- InGaZnO4 in the amorphous state, Ga atom (neighbours O at 1.79, 1.85, 1.86 and 1.89 Å; nearest metal Zn at 2.83 Å; 3.77 Å from the defect) at interstitial H (charge +1; as a hydroxyl; nearest metals Ga at 2.4 Å, Zn at 2.4 Å, Zn at 2.5 Å, Zn at 2.8 Å and Ga at 2.9 Å): r2SCAN (remark: such values missed their lab check; a learned potential made the glass) quadrupole coupling C_Q of ⁷¹Ga -16.6 MHz, field-gradient asymmetry η 0.38